First-principles data

[transition-state theory on r2SCAN+rVV10] amorphous HfO₂ with 6.7×10¹⁴ OH/cm², reaction O-H* + Ru(EtCp)2 → O-Ru(EtCp)* + EtCpH (Ru(EtCp)2 = bis(ethylcyclopentadienyl)ruthenium) at a full inhibitor layer of acetic acid (bound by AcOH + OH* → C2H3O2* + H2O; 6.7 per nm²), less one molecule per cell,, 1.19 nm² cell, gas at 10 Pa (remark: not checked against measurements; a surface atom is drawn up, over an unknown barrier; one patch of a glass that a learned potential made; other bonds change too; with estimated vibrations): Arrhenius activation energy of the gaseous product's desorption step, 250 °C = 1.07 eV, log10(A_des / s⁻¹) for the gaseous product at 250 °C = 18.7, decadic logarithm of the rate constant for release of the gaseous product from the surface in s⁻¹ at 250 °C = 8.4
[ωB97M-V//ωB97X-D3(BJ)] dissociative attachment of a free electron to TiF(OH)₃ (gas phase, products Ti(OH)₃⁻ and F) (remark: not checked against measurements): thermochemical threshold Eth(0 K) = 5.47 eV